Calculated properties

| formula | space group | case | method | remark | result |
|---|---|---|---|---|---|
| Cu3Au-type TiPt3 | - | Co substitutional on Ti (Co_Ti), 1/8 substitution | MACE-MPA-0 (machine-learned potential) | - | substitution energy 2.90 eV |
| cubic Nb3Al2C (niobium aluminum carbide) | P4132 | Pb substitutional on Nb (Pb_Nb), 1/24 substitution | optB88-vdW | doubtful: it includes the strain energy of another functional's geometry | substitution energy 4.56 eV |
| orthorhombic EuSeO3Cl | Pnma | neutral O-site vacancy (V_O) (2-fold site), 24-site supercell, all Δμ = 0 relative to the elemental phases | r2SCAN meta-GGA | - | formation energy 1.67 eV |
| tetragonal intermetallic Ti2Nb5Mo | I4/mmm | (100) slab, slab thickness = 11.4 Å | SOGGA | - | work function 4.57 eV |
| intermetallic MnAu8Cu2 | - | thin (110)-oriented layer, about 8 Å thick, orientation given in the ordered crystal's axes, with mercury in place of the outermost gold | WC | - | work function 4.35 eV |
| monoclinic La2NiPtO6 (lanthanum nickel platinum oxide) | C2/m | Fe substitutional on Ni (Fe_Ni), 1/4 substitution | HSE06 hybrid DFT | not the ground state; doubtful | calculated widest gap near the Fermi level 1.897 eV |
| monoclinic intermetallic NpNi2 | C2/m | Zr substitutional on Np (Zr_Np), 1/12 substitution | DFT-LDA | - | density of states within about 0.4 eV of the Fermi level 1.910 states/eV per atom; spin polarisation near the Fermi level 1.28 %; net spin moment of the cell 3.566 μB; largest spin moment on one atom 2.875 μB |
| monoclinic NbW3Ni4Ge4 (niobium tungsten nickel germanide) | Pm | - | WC | doubtful: it includes the strain energy of another functional's geometry | formation energy -0.18 eV/atom |